Computed values

1. an isolated pair of neutral Cd and W atoms, lowest electronic state found, spin-unrestricted: scalar-relativistic r2SCAN net number of unpaired electrons at 0.45 Å 2, net number of unpaired electrons at 0.5 Å 2, net number of unpaired electrons at 0.6 Å 4, net number of unpaired electrons at 0.7 Å 2, net number of unpaired electrons at 0.8 Å 2, net number of unpaired electrons at 0.9 Å 2
2. amorphous Ga2O3, Ga atom (with a share of the trapped electrons; neighbours O at 1.88, 1.94 and 1.95 Å; nearest metal Ga at 2.41 Å; 3.75 Å from the defect) at interstitial H (charge -1; as a hydroxyl; nearest metals Ga at 2.2 Å, Ga at 2.7 Å, Ga at 3.0 Å, Ga at 3.2 Å and Ga at 3.3 Å): LAK on r2SCAN geometries (remark: such values missed their lab check; a learned potential made the glass; metals trap two of the electrons, and in HSE06 such forms are almost never as stable as charge +1; includes a lasting rearrangement of the glass) C_Q (e²qQ/h) of ⁷¹Ga 27.6 MHz, electric field gradient asymmetry parameter 0.82